Simulation summary

At the sX-LDA level, MgCN<sub>2</sub> (R-3m, #166) (-2.4% uniaxial strain along [11-20], other dimensions held) shows a calculated band gap of 4.56 eV.

According to HSE06+D3, YSI (Pmmn, #59) has a volume of 35.0 Å³ per atom.